{"compound": "cubic Y2O3", "space_group": "Ia-3", "system": "vacancy of O next to a vacancy of Y, charge -1, on the Y site with 6 O at 2.25 to 2.33 Å, atom: Y with 6 O at 2.14 to 2.40 Å, 3.4 Å from the defect", "method": "r²SCAN ΔSCF", "remark": "such values missed their lab check, which had only other elements", "Y 3d core-level shift relative to the same site in the perfect crystal [eV]": -0.75, "Y 3d BE shift referenced to the mean over Y sites in the pristine host [eV]": -0.67, "initial-state component of the yttrium 3d XPS chemical shift, referenced to the same crystallographic site in the defect-free host [eV]": -0.75, "final-state relaxation contribution to the Y 3d BE shift from the perfect-lattice value at the same site [eV]": 0.00}
{"compound": "Ni adatom on Al/Ni-terminated D513 Ni2Al3(11-20)", "system": "surface reconstruction not considered", "method": "r2SCAN", "remark": "not checked against measurements; uses lower magnetic states in which it wasn't relaxed; this ideal face wouldn't be stable in equilibrium", "Vineyard hopping prefactor ν across [001] [THz]": 15, "magnitude of the imaginary phonon frequency at the diffusion saddle point, across [001] [THz]": 2.6}
{"compound": "Pca2₁ ZrO2 with 6.25% Sc on cation sites, compensated by vacancies on 1.56% of O sites", "system": "(001) film, +3% biaxial strain, Zr30Sc2O63 SQS cell, homogeneous polarization switching via the tetragonal phase", "method": "PBEsol", "remark": "not checked against measurements; the tetragonal structure is no minimum here, so the path may pass by others", "reaction energy of polarization switching, E_final − E_initial, without dopant rearrangement [meV per formula unit]": 5.2, "spontaneous polarization Ps (half the switched charge along c) [μC/cm2]": 38.6}
{"compound": "quartz (silica)", "space_group": "#154", "system": "complex of a H interstitial and Sn on the Si site (H_i–Sn_Si), charge 0, spin 1/2, about C1 symmetry, nucleus: O with 1 Si at 1.61 Å and 1 Sn at 1.95 Å, 1.95 Å from the atom with the most spin", "method": "DD-PBE0 on HSE06 geometries", "isotropic ¹⁷O hyperfine constant A_iso [MHz]": -64.9, "¹⁷O anisotropic hfi parameter (A∥ − a)/2 [MHz]": -20.4, "¹⁷O quadrupolar coupling constant CQ [MHz]": -4.55, "net spin within the atom's Voronoi cell [electrons]": 0.115}
{"compound": "tetragonal lead titanate", "system": "Sn on the Ti site (Sn_Ti), chemical potentials referenced to the elemental phases", "method": "HSE06", "remark": "a hybrid suits this metal reservoir poorly; not checked against measurements", "formation energy ΔEf with the Fermi level at the center of the bandgap [eV]": 5.24, "most stable charge state with the Fermi level at midgap [e]": 0.00, "defect formation energy of the 0 charge state for EF at the valence band edge [eV]": 5.24}
{"compound": "Al(CH3)2Cl/Al3Sc(111) with mixed Al/Sc termination", "method": "RPBE//rev-vdW-DF2", "remark": "the same calculation in rev-vdW-DF2 missed its lab check; some starts fell apart, so it may be short-lived", "energy of adsorption (negative = exothermic) [eV]": -0.59, "formation energy relative to Al(s), CH4(g), HCl(g) and H2(g) [eV]": -0.34}
{"compound": "orthorhombic antimony selenide", "space_group": "#62", "system": "Ge on the Sb site (Ge_Sb), Wyckoff position 4c, coordinated by 6 Se at an average distance of 2.95 Å", "method": "DD-RSH-CAM", "remark": "a further charge may be stable; this method missed its lab check", "highest stable charge state [e]": 3, "lowest thermodynamically stable charge state [e]": -1}
{"compound": "layered hexagonal phase of GaN containing magnesium at 12.5% and zirconium at 12.5% of the cation sites, constrained to stay flat", "system": "relaxed lattice parameters and positions (zero stress), one Ga36Mg6Zr6N48 SQS, no configurational averaging", "method": "HSE06 on r²SCAN+rVV10 geometries", "remark": "this method missed its lab check", "calculated band gap (counting any defect levels) [eV]": 2.51}
{"compound": "the reaction Mo(PF3)3* → Mo(PF3)2* + PF3* on Si-terminated tetragonal MoSi2(112)", "method": "r²SCAN+rVV10//rev-vdW-DF2", "remark": "this method puts whole depositions too far uphill", "ΔE_rxn (species adsorbed separately) [eV]": 0.29}
{"compound": "Σ9 (552)/(-1-12)[1-10] asymmetric tilt grain boundary in CsCl-type RuAl", "method": "RPBE", "remark": "not checked against measurements", "separation energy [J/m^2]": 3.22}
{"compound": "pristine rhodium (111) substrate", "system": "C atom (in C2H6N; bonded to 3 H and N; one of 2 alike) of reacted Sn(NMe2)4 (split into C6H18N3Sn (on Rh) and C2H6N (on Rh)), surface coverage 1.01 nm⁻²", "method": "r²SCAN ΔSCF on r²SCAN+rVV10 geometries", "remark": "not checked against measurements; other products may be lower", "C 1s core-electron binding energy shift (ΔCEBE) relative to C attached to 3 H and one N in gaseous TDMASn, corrected by adding the work function of the surface without adsorbates [eV]": -0.58, "initial-state component of the C 1s chemical shift with respect to carbon bonded to 3 H and one N in gaseous tetrakis(dimethylamino)tin, after adding the work function of the surface before adsorption [eV]": 1.91, "final-state (screening) part of the C 1s shift (relative to C bonded to 3 H and N in gaseous Sn(NMe2)4, after adding the adsorbate-free surface's work function) [eV]": -2.49}
{"compound": "SiH3SiH2 on Mo(110) with 4.5 preadsorbed N(CH3)2 per nm²", "system": "supercell area of 1.12 nm²", "method": "rev-vdW-DF2", "remark": "this method missed its lab check on clean surfaces; the layer rearranges into a higher form than its reference, and a lower one may exist; an adsorbed state may be short-lived", "E_form using SiH4 gas and H2 gas as references [eV]": -1.32, "adsorption energy penalty vs. the clean surface (positive = weaker binding) [eV]": 0.93}
{"compound": "gaseous CrCl4⁺", "system": "doublet, cation of: chromium tetrachloride", "method": "r²SCAN-D4//ωB97X-D3(BJ)", "electronic energy of the quartet relative to the doublet [eV]": 1.08}
{"compound": "disordered RuO2 layer on Ru(0001), with 3.8 OH per nm² (a model of ruthenium's native oxide) versus amorphous SiO2 with 4.1 OH per nm²", "system": "initial uptake of RuO4 with no inhibitor, precursor partial pressure 10 Pa", "method": "transition-state theory on optB88-vdW//r²SCAN+rVV10 (no better than guessing on published processes)", "remark": "r2SCAN+rVV10 missed its lab check on sticking probabilities; first steps on ideal surfaces, not a film's selectivity; one patch of a glass that a learned potential made; the limits are for a further step that takes 1 s or no time; the slab has a lower form; this approach missed its lab check on selectivity; uptake on oxidised Ru may be too high", "lower limit of log10 of the uptake rate on oxidised Ru over that on SiO2 at 150 °C": 10.1, "lower limit of log10 of the uptake rate on oxidised Ru over that on SiO2 at 250 °C": 9.0, "lower limit of log10 of the uptake rate on oxidised Ru over that on SiO2 at 350 °C": 6.9, "upper limit of log10 of the uptake rate on oxidised Ru over that on SiO2 at 150 °C": 22.2, "upper limit of log10 of the uptake rate on oxidised Ru over that on SiO2 at 250 °C": 21.1, "upper limit of log10 of the uptake rate on oxidised Ru over that on SiO2 at 350 °C": 20.3}
{"compound": "gas-phase dissociative electron attachment e⁻ + ZnEt(iBu) → Zn(iBu)⁻ + C2H5", "method": "B2GP-PLYP-D3(BJ)//ωB97X-D3(BJ)", "remark": "not checked against measurements", "Eth (thermochemical, 0 K) [eV]": 2.04}
{"compound": "Al2Sc", "space_group": "#227", "system": "Cl interstitial (Cl_i)", "method": "r²SCAN + defect scattering theory", "remark": "not checked against measurements", "residual resistivity per atomic percent in the dilute limit [μΩ cm per at.%]": 32.0}
{"compound": "B-doped wurtzite AlN with B on 8.33% of cation sites", "system": "film orientation (0001), biaxial strain -3%, one Al44B4N48 SQS, switching path: uniform, via layered hexagonal", "method": "PBEsol", "remark": "not checked against measurements", "transition-state energy for polarization switching, relative to the initial polar state [meV per formula unit]": 569.2, "reaction energy of polarization switching, E_final − E_initial, without dopant rearrangement [meV per formula unit]": 0.0}
{"compound": "isolated system of one neutral carbon atom and one neutral zinc atom", "system": "lowest-energy state found, classical scattering from the repulsive branch, as a function of c.m. collision energy", "method": "scalar-relativistic ωB97M-V", "remark": "not checked against measurements", "σm at 100 eV [Å²]": 2.03, "σm at 300 eV [Å²]": 1.12, "σm at 1000 eV [Å²]": 0.534, "σm at 3000 eV [Å²]": 0.220}
{"compound": "originally bare (0001) face of alpha-Al2O3 after uptake of 7.3 HCl molecules per square nanometer", "system": "reaction HCl(g) → HCl(surface, split or whole), 1.37 nm² supercell", "method": "HSE06//r²SCAN+rVV10", "remark": "not checked against measurements; a rebuilt layer, which a real surface needn't reach", "mean reaction energy between zero coverage and this coverage [eV]": -1.35, "mean ΔE_rxn from 5.1 nm⁻² up to this coverage [eV]": -0.24}
{"compound": "gas-phase dissociation SnMe3(OCH2CF3)⁻ → SnMe2(OCH2CF3)⁻ + CH3", "method": "ωB97M-V//ωB97X-D3(BJ)", "remark": "not checked against measurements; the ion is at best metastable; a dipole-bound anion wouldn't show in this basis", "energy of dissociation at 0 K [eV]": 0.66}
{"compound": "amorphous In-Ga-Zn oxide (In:Ga:Zn = 5:1:3)", "system": "O atom (bonded to 2 In, 1 Ga and 1 Zn; 3.12 Å from the defect) at an O vacancy (charge 0; the missing O was bonded to 2 In and 2 Zn; nearest metals Zn at 1.7 Å, Zn at 1.8 Å, In at 2.4 Å, In at 2.7 Å and Zn at 2.7 Å)", "method": "LAK on r²SCAN geometries", "remark": "such values missed their lab check; a learned potential made the glass", "electric quadrupole coupling constant C_Q of the O-17 nucleus [MHz]": -3.38}
{"compound": "reaction RuOCl(g) + e⁻ → RuCl(g) + O⁻(g)", "method": "ωB97M-V//ωB97X-D3(BJ)", "remark": "not checked against measurements; unsure, as CCSD(T) disagrees; a ground state's spin is unsure", "Eth (thermochemical, 0 K) [eV]": 2.90}
{"compound": "H2S adsorbed on bare diamond(100), with symmetric dimers (2×1)", "system": "coverage 0.99 per nm², reacted: split into SH (on C) and H (on C), 1 S-H bond opened", "method": "r²SCAN+rVV10", "remark": "this method missed its lab check; other products may be lower", "E_ads for reactive adsorption from the gas phase (negative if exothermic) [eV]": -3.10}
{"compound": "one Mn atom on free-standing monolayer 1H-WSe2 with one W vacancy", "method": "r²SCAN+rVV10", "remark": "not checked against measurements; leaving the opening costs more; this method shows no barrier at that structure", "energy barrier for penetration through the sheet from above, measured from the landing site [eV]": -0.01, "bottom-to-top penetration barrier (Eb) from the as-landed adsorbed state [eV]": -0.01}
{"compound": "amorphous InGaZnO4 generated with a cooling rate of 3 K/ps", "system": "In atom (with a share of the trapped electrons; neighbours O at 2.17, 2.25, 2.26, 2.26 and 2.63 Å; nearest metal Ga at 2.62 Å; 1.76 Å from the defect) at an O vacancy (charge 0; the missing O was bonded to 2 In and 1 Ga; nearest metals Ga at 1.5 Å, In at 1.8 Å, In at 2.4 Å, Zn at 3.2 Å and Zn at 3.2 Å)", "method": "LAK on r²SCAN geometries", "remark": "such values missed their lab check, which had only other elements; a learned potential made the glass", "¹¹⁵In quadrupolar coupling constant C_Q [MHz]": 223, "electric field gradient asymmetry parameter": 0.71}
{"compound": "gas-phase reaction RhCp(CO)(PF3) → RhCp(PF3) + CO", "method": "a collision-limit estimate on r²SCAN-D4//PBE0-D3(BJ)", "remark": "not checked against measurements; the program warned about an electronic state; a ground state's spin is unsure", "upper bound on log10(k∞/s⁻¹) at 200 °C": -10.9, "upper bound on log10(k∞/s⁻¹) at 300 °C": -5.8, "upper bound on log10(k∞/s⁻¹) at 400 °C": -2.3}
{"compound": "gas-phase dissociative electron attachment e⁻ + ZrCl4(PMe3) → ZrCl3(PMe3)⁻ + Cl", "method": "ωB97M-V//ωB97X-D3(BJ)", "remark": "not checked against measurements", "Eth (thermochemical, 0 K) [eV]": 3.63}
{"compound": "diamond-cubic germanium", "system": "complex of a H interstitial and a F interstitial (H_i–F_i), energetically preferred configuration in each charge state", "method": "r2SCAN", "relaxation volume in charge state 0 [Å^3]": 19.7, "strain derivative of the formation energy in charge state 0 under tensile biaxial strain in the (001) plane [meV/%]": -115, "lowest slope of formation energy vs. tensile strain among defect orientations, uniaxial stress along [110], charge 0 [meV/%]": -69, "rate of change of the formation energy with uniaxial-stress tensile strain along [110], q = 0, highest value over orientations [meV/%]": -43}
{"compound": "NiSi (nickel monosilicide)", "space_group": "#62", "system": "substrate-free layer, 0.84 nm thick, parallel to the (001) plane, slab of 12 atomic layers cleaved to leave Si 0.59 Å above the underlying Ni plane on each face, upper face carrying an ordered array of 5.9 H adatoms per nm²", "method": "r2SCAN", "N(EF) per atom of the conductor [states/(eV atom)]": 0.377}
{"compound": "bulk La2O3", "space_group": "P-3m1", "system": "etch reaction 1/2 La2O3(s) + 3 Hhfac(g) → La(hfac)3(g) + 1.5 H2O(g)", "method": "HSE06-D3(BJ)//r²SCAN+rVV10", "remark": "only r2SCAN+rVV10 has a lab check's verdict", "overall reaction energy per atom removed [eV]": -0.67}
{"compound": "NH2/NH-terminated amorphous Si3N4 (4.3 NH2/nm², 4.3 NH/nm²)", "system": "reaction C2H5S2* → C2H4S + S* + H* at a full inhibitor layer of 1,2-ethanedithiol (bound by ethanedithiol + NH2* → C2H5S2* + NH3; 3.4 per nm²), surface cell area 1.16 nm²", "method": "ωB97M-V//r²SCAN+rVV10", "remark": "r2SCAN+rVV10 missed its lab check on layers' densities and losses; its edge-sharing tetrahedra may be unusually reactive; one patch of a glass that a learned potential made; other bonds change too; the reference surface relaxed to a lower form; the slab has a lower form", "activation energy (E_act) [eV]": 2.55, "ΔE_rxn to the adsorbed products [eV]": 1.09, "ΔEr (gaseous product desorbed) [eV]": 1.72, "gaseous product desorption energy [eV]": 0.63}
{"compound": "gas-phase reaction Mg(OEt)2 → Mg(OEt) + OEt", "method": "PBE0-D3(BJ)", "remark": "not checked against measurements", "bond dissociation enthalpy, ΔH_298 [kJ mol⁻¹]": 361.2, "ΔrS(298 K, 1 bar) [J/(mol K)]": 168}